Simulation summary

At the DFT (r2SCAN) level, the (110) surface plane of Sr3NiAu (space group C2/m, #12) (12.0 Å thin film) shows an E_vac − E_F of 2.60 eV. According to hybrid DFT (HSE06), the (100) surface of TaZn8 (space group I4/mmm) (16.3 Å film) has an E_vac − E_F of 4.20 eV.